formula & space group & system & method & result \\
\hline
ZrNbFe$_4$ & F$\bar{4}$3m, #216 & - & r2SCAN & formation energy from the elements -0.09 eV/atom \\
Rb$_{12}$GaGe$_4$NbS$_{18}$ & Cm, #8 & - & r2SCAN+rVV10 & G 8 GPa; Young modulus 20 GPa \\
SrTiO2(TeO3) & P21/c & - & r2SCAN & magnetic moment 0.00 μB/atom \\
Mn3Si & P63/mmc & (30-31) surface & r2SCAN & workfunction 4.22 eV \\
SiB$_2$O$_5$ & I4$_1$/a, #88 & - & r2SCAN+rVV10 & cell volume per atom 12.1 Å³ per atom \\
Zn$_3$O$_2$(CO$_3$) & C2, #5 & spin-unpolarized & r2SCAN+rVV10 & mass per unit volume 5.18 g/cm^3; cohesive energy of the solid 4.54 eV/atom \\
SiO & Cmcm, #63 & - & r2SCAN+rVV10 & calculated E$_{gap}$ 0.00 eV \\
MgCo4NiSi2 & P4/mmm & - & PBEsol & K$_0$ 209 GPa \\